amorphous In-Ga-Zn oxide (In:Ga:Zn = 2:1:2), Zn atom (bonded to 4 O; 2.67 Å from the defect) at an O vacancy holding two H (charge +2; as one H on metal and a hydroxyl; the missing O was bonded to 2 In and 1 Zn; nearest metals In at 1.8 Å, Zn at 2.5 Å, Zn at 2.7 Å, In at 2.8 Å and Zn at 3.2 Å) by r²SCAN (remark: such values missed their lab check; a learned potential made the glass; the structure isn't a minimum in HSE06; includes a lasting rearrangement of the glass) -> nuclear quadrupole coupling constant C_Q of ⁶⁷Zn -18.4 MHz, quadrupole asymmetry parameter η 0.62
amorphous Ga-Zn oxide (Ga:Zn = 1:5), Zn atom (bonded to 4 O; 2.45 Å from the defect) at interstitial H (charge -1; as H on metal; nearest metals Zn at 1.6 Å, Zn at 1.7 Å, Zn at 2.4 Å, Zn at 2.4 Å and Zn at 3.0 Å) by r²SCAN (remark: such values missed their lab check; a learned potential made the glass; usually not the lowest form at this charge) -> nuclear quadrupole coupling constant C_Q of ⁶⁷Zn 36.4 MHz, quadrupole asymmetry parameter η 0.14
amorphous In-Zn oxide (In:Zn = 1:1), Zn atom (bonded to 4 O; 3.59 Å from the defect) at an O vacancy with one H 2.2 Å away (charge -1; as H on metal; the missing O was bonded to 2 In and 1 Zn; the metals nearest to the vacant site are Zn at 1.7 Å, In at 1.7 Å, In at 1.9 Å, Zn at 3.1 Å and Zn at 3.5 Å) by HSE06 on r2SCAN geometries (remark: such values missed their lab check; a learned potential made the glass; it may ionize in a larger cell; metals trap two of the electrons, and in HSE06 such forms are almost never as stable as charge +1) -> nuclear quadrupole coupling constant C_Q of ⁶⁷Zn -21.8 MHz
amorphous Ga-Zn-O with Ga:Zn = 1:2, Zn atom (bonded to 4 O at 1.93 to 2.08 Å), defect-free, quenched sample 5 by HSE06 on r2SCAN geometries (remark: such values missed their lab check; a learned potential made the glass) -> nuclear quadrupole coupling constant C_Q of ⁶⁷Zn 26.0 MHz
amorphous In-Zn-O with In:Zn = 1:5, Zn atom (neighbours O at 1.94, 2.00 and 2.02 Å; H at 1.61 Å; nearest metal In at 2.85 Å; 1.61 Å from the defect) at an O vacancy with one H 4.0 Å away (charge -1; as H on metal; the missing O was bonded to 4 Zn; the metals nearest to the vacant site are In at 1.9 Å, Zn at 2.0 Å, Zn at 2.0 Å, Zn at 2.0 Å and In at 3.2 Å) by r²SCAN (remark: such values missed their lab check; a learned potential made the glass; it may ionize in a larger cell; metals trap two of the electrons, and in HSE06 such forms are almost never as stable as charge +1) -> nuclear quadrupole coupling constant C_Q of ⁶⁷Zn 11.0 MHz, quadrupole asymmetry parameter η 0.87
amorphous Ga-Zn oxide (Ga:Zn = 2:1), Zn atom (bonded to 4 O; 3.03 Å from the defect) at interstitial H (charge +1; as a hydroxyl; nearest metals Zn at 2.3 Å, Ga at 2.4 Å, Ga at 2.9 Å, Zn at 3.0 Å and Ga at 3.1 Å) by LAK on r2SCAN geometries (remark: such values missed their lab check; a learned potential made the glass; includes a lasting rearrangement of the glass) -> nuclear quadrupole coupling constant C_Q of ⁶⁷Zn -25.6 MHz
amorphous In-Zn-O with In:Zn = 1:2, Zn atom (neighbours O at 1.87, 1.91 and 1.93 Å; nearest metal Zn at 2.79 Å; 2.8 Å from the defect) at an O vacancy (charge +2; the missing O was bonded to 4 Zn; nearest metals Zn at 2.0 Å, Zn at 2.4 Å, Zn at 2.8 Å, Zn at 2.8 Å and Zn at 3.1 Å) by r²SCAN (remark: such values missed their lab check; a learned potential made the glass; includes a lasting rearrangement of the glass) -> nuclear quadrupole coupling constant C_Q of ⁶⁷Zn 53.5 MHz, quadrupole asymmetry parameter η 0.05
amorphous indium gallium zinc oxide with an atomic ratio of In:Ga:Zn = 1:1:2, Zn atom (bonded to 4 O; 3.64 Å from the defect) at an O vacancy (charge +2; the missing O was bonded to 4 In; nearest metals In at 2.3 Å, In at 2.4 Å, In at 2.4 Å, Zn at 2.8 Å and In at 3.3 Å) by r²SCAN (remark: such values missed their lab check; a learned potential made the glass; includes a lasting rearrangement of the glass) -> nuclear quadrupole coupling constant C_Q of ⁶⁷Zn 25.7 MHz, quadrupole asymmetry parameter η 0.63
amorphous indium gallium zinc oxide with an atomic ratio of In:Ga:Zn = 3:1:1, Zn atom (bonded to 3 O at 1.88 to 1.94 Å), defect-free, quenched sample 5 by HSE06 on r2SCAN geometries (remark: such values missed their lab check; a learned potential made the glass) -> nuclear quadrupole coupling constant C_Q of ⁶⁷Zn 48.8 MHz
amorphous InGaZnO4 (a-InGaZnO4), Zn atom (bonded to 4 O and 1 H; to 4 O without the defect; 1.90 Å from the defect) at an O vacancy with one H 2.7 Å away (charge -1; as H on metal; the missing O was bonded to 1 In and 3 Zn; the metals nearest to the vacant site are In at 1.4 Å, Zn at 2.2 Å, Zn at 2.4 Å, Zn at 3.0 Å and In at 3.2 Å) by LAK on r2SCAN geometries (remark: such values missed their lab check; a learned potential made the glass; metals trap two of the electrons, and in HSE06 such forms are almost never as stable as charge +1; includes a lasting rearrangement of the glass) -> nuclear quadrupole coupling constant C_Q of ⁶⁷Zn -12.1 MHz
amorphous indium gallium zinc oxide with an atomic ratio of In:Ga:Zn = 5:1:6, Zn atom (bonded to 4 O at 1.90 to 1.98 Å), defect-free, quenched sample 6 by r²SCAN (remark: such values missed their lab check; a learned potential made the glass) -> nuclear quadrupole coupling constant C_Q of ⁶⁷Zn 18.3 MHz, quadrupole asymmetry parameter η 0.70
amorphous In-Ga-Zn oxide (In:Ga:Zn = 1:1:4), Zn atom (with a share of the trapped electrons; neighbours O at 1.98, 1.98 and 2.16 Å; nearest metal Zn at 2.51 Å; 1.51 Å from the defect) at an O vacancy (charge 0; the missing O was bonded to 1 In and 3 Zn; nearest metals Zn at 1.5 Å, Zn at 1.6 Å, Zn at 1.6 Å, In at 2.4 Å and Zn at 3.6 Å) by r²SCAN (remark: such values missed their lab check; a learned potential made the glass) -> nuclear quadrupole coupling constant C_Q of ⁶⁷Zn 25.7 MHz, quadrupole asymmetry parameter η 0.78
amorphous In-Ga-Zn oxide (In:Ga:Zn = 4:2:3), Zn atom (bonded to 4 O; 2.81 Å from the defect) at interstitial H (charge -1; as H on metal; nearest metals Zn at 1.6 Å, In at 2.0 Å, Zn at 2.7 Å, Zn at 2.8 Å and Zn at 3.1 Å) by r²SCAN (remark: such values missed their lab check; a learned potential made the glass; usually not the lowest form at this charge; includes a lasting rearrangement of the glass) -> nuclear quadrupole coupling constant C_Q of ⁶⁷Zn 33.4 MHz, quadrupole asymmetry parameter η 0.89
amorphous Ga-Zn-O with Ga:Zn = 5:1, Zn atom (bonded to 4 O; 3.93 Å from the defect) at an O vacancy with one H 2.4 Å away (charge -1; as H on metal; the missing O was bonded to 2 Ga and 1 Zn; the metals nearest to the vacant site are Ga at 1.5 Å, Zn at 1.7 Å, Ga at 2.1 Å, Ga at 2.6 Å and Ga at 2.9 Å) by LAK on r2SCAN geometries (remark: such values missed their lab check; a learned potential made the glass; metals trap two of the electrons) -> nuclear quadrupole coupling constant C_Q of ⁶⁷Zn -24.9 MHz
amorphous In-Zn-O with In:Zn = 1:3, Zn atom (bonded to 4 O; to 5 O without the defect; 3.48 Å from the defect) at an O vacancy with one H 3.0 Å away (charge -1; as H on metal; the missing O was bonded to 1 In and 3 Zn; the metals nearest to the vacant site are Zn at 1.4 Å, Zn at 1.5 Å, In at 2.1 Å, Zn at 2.5 Å and Zn at 3.2 Å) by r²SCAN (remark: such values missed their lab check; a learned potential made the glass; it may ionize in a larger cell; metals trap two of the electrons, and in HSE06 such forms are almost never as stable as charge +1) -> nuclear quadrupole coupling constant C_Q of ⁶⁷Zn 31.0 MHz, quadrupole asymmetry parameter η 0.38
amorphous Ga-Zn-O with Ga:Zn = 1:1, Zn atom (bonded to 4 O; 3.15 Å from the defect) at an O vacancy (charge +2; the missing O was bonded to 2 Ga and 1 Zn; nearest metals Zn at 1.6 Å, Ga at 2.2 Å, Ga at 2.6 Å, Zn at 3.2 Å and Ga at 3.3 Å) by HSE06 on r2SCAN geometries (remark: such values missed their lab check; a learned potential made the glass; includes a lasting rearrangement of the glass) -> nuclear quadrupole coupling constant C_Q of ⁶⁷Zn 41.8 MHz
amorphous In-Ga-Zn oxide (In:Ga:Zn = 2:1:3), Zn atom (bonded to 4 O; 3.72 Å from the defect) at an O vacancy holding two H (charge +2; as one H on metal and a hydroxyl; the missing O was bonded to 3 In and 1 Zn; nearest metals In at 2.0 Å, Zn at 2.3 Å, In at 2.4 Å, In at 2.8 Å and Zn at 2.8 Å) by HSE06 on r2SCAN geometries (remark: such values missed their lab check; a learned potential made the glass) -> nuclear quadrupole coupling constant C_Q of ⁶⁷Zn 43.5 MHz
amorphous In-Ga-Zn oxide (In:Ga:Zn = 3:1:2), Zn atom (bonded to 4 O; 3.41 Å from the defect) at an O vacancy (charge +2; the missing O was bonded to 2 In, 1 Ga and 1 Zn; nearest metals In at 1.9 Å, Ga at 2.0 Å, In at 2.6 Å, In at 2.9 Å and Zn at 3.2 Å) by LAK on r2SCAN geometries (remark: such values missed their lab check; a learned potential made the glass; includes a lasting rearrangement of the glass) -> nuclear quadrupole coupling constant C_Q of ⁶⁷Zn -24.4 MHz
amorphous indium gallium zinc oxide with an atomic ratio of In:Ga:Zn = 1:2:1, Zn atom (bonded to 4 O; 3.82 Å from the defect) at interstitial H (charge +1; as a hydroxyl; nearest metals Ga at 2.5 Å, In at 2.7 Å, In at 3.0 Å, Zn at 3.0 Å and Ga at 3.1 Å) by HSE06 on r2SCAN geometries (remark: such values missed their lab check; a learned potential made the glass) -> nuclear quadrupole coupling constant C_Q of ⁶⁷Zn -23.1 MHz
amorphous indium gallium zinc oxide with an atomic ratio of In:Ga:Zn = 2:3:1, Zn atom (bonded to 4 O at 1.88 to 2.11 Å), defect-free, quenched sample 7 by HSE06 on r2SCAN geometries (remark: such values missed their lab check; a learned potential made the glass) -> nuclear quadrupole coupling constant C_Q of ⁶⁷Zn 24.8 MHz
amorphous In-Zn-O with In:Zn = 5:1, Zn atom (bonded to 3 O; to 4 O without the defect; 1.59 Å from the defect) (the lower in coupling of 2 such) at an O vacancy (charge 0; the missing O was bonded to 1 In and 2 Zn; nearest metals Zn at 1.6 Å, Zn at 1.6 Å, In at 1.8 Å, In at 3.1 Å and In at 3.6 Å) by r²SCAN (remark: such values missed their lab check; a learned potential made the glass) -> nuclear quadrupole coupling constant C_Q of ⁶⁷Zn -16.0 MHz, quadrupole asymmetry parameter η 0.18
amorphous In-Zn-O with In:Zn = 2:1, Zn atom (bonded to 4 O; 3.13 Å from the defect) at an O vacancy holding one H (charge +1; as H on metal; the missing O was bonded to 3 In and 1 Zn; nearest metals In at 2.0 Å, Zn at 2.2 Å, In at 2.2 Å, In at 2.7 Å and Zn at 3.3 Å) by r²SCAN (remark: such values missed their lab check; a learned potential made the glass) -> nuclear quadrupole coupling constant C_Q of ⁶⁷Zn 25.5 MHz, quadrupole asymmetry parameter η 0.41
amorphous indium gallium zinc oxide with an atomic ratio of In:Ga:Zn = 1:3:6, Zn atom (bonded to 4 O; 3.93 Å from the defect) at an O vacancy with one H 3.6 Å away (charge -1; as H on metal; the missing O was bonded to 4 Zn; the metals nearest to the vacant site are Zn at 1.6 Å, In at 1.6 Å, Zn at 1.9 Å, Zn at 3.3 Å and Zn at 3.5 Å) by HSE06 on r2SCAN geometries (remark: such values missed their lab check; a learned potential made the glass; metals trap two of the electrons, and in HSE06 such forms are almost never as stable as charge +1) -> nuclear quadrupole coupling constant C_Q of ⁶⁷Zn 27.4 MHz
amorphous In-Ga-Zn oxide (In:Ga:Zn = 1:3:2), Zn atom (bonded to 4 O; 3.73 Å from the defect) at an O vacancy holding one H (charge -1; as H on metal; the missing O was bonded to 2 Ga and 1 Zn; nearest metals Ga at 1.5 Å, Ga at 1.7 Å, Zn at 2.3 Å, Ga at 3.2 Å and Ga at 3.3 Å) by r²SCAN (remark: such values missed their lab check; a learned potential made the glass; metals trap two of the electrons, and in HSE06 such forms are almost never as stable as charge +1) -> nuclear quadrupole coupling constant C_Q of ⁶⁷Zn -19.8 MHz, quadrupole asymmetry parameter η 0.59
amorphous In-Ga-Zn oxide (In:Ga:Zn = 2:1:1), Zn atom (bonded to 5 O; to 4 O without the defect; 2.50 Å from the defect) at two interstitial H from a split H2 (charge 0; as one H on metal and a hydroxyl; the metals nearest to either H are In at 1.7 Å, Zn at 2.5 Å, Ga at 2.6 Å, In at 2.6 Å and Ga at 3.0 Å) by LAK on r2SCAN geometries (remark: such values missed their lab check; a learned potential made the glass; the structure isn't a minimum in HSE06; the sign means little, as η is near 1) -> nuclear quadrupole coupling constant C_Q of ⁶⁷Zn -13.4 MHz
amorphous In-Ga-Zn oxide (In:Ga:Zn = 4:1:1), Zn atom (bonded to 5 O; 3.53 Å from the defect) at interstitial H (charge -1; as a hydroxyl; nearest metals Ga at 2.5 Å, Ga at 2.5 Å, In at 2.6 Å, In at 2.7 Å and In at 2.8 Å) by HSE06 on r2SCAN geometries (remark: such values missed their lab check; a learned potential made the glass; the structure isn't a minimum in HSE06; metals trap two of the electrons, and in HSE06 such forms are almost never as stable as charge +1) -> nuclear quadrupole coupling constant C_Q of ⁶⁷Zn 22.1 MHz